DFT results

formula; method; distance to the nearest Re atom (at its lowest site) [Å]; height above the clean surface's outermost atom (at its lowest site) [Å]; Bader charge (at its lowest site) [e]; magnitude of its Hirshfeld spin moment (at its lowest site) [μB]; energy in the hcp hollow less that in the fcc hollow [eV]
single B adatom on the Re(0001) surface; r2SCAN+rVV10; 2.08; 1.33; -0.38; 0.00; 0.377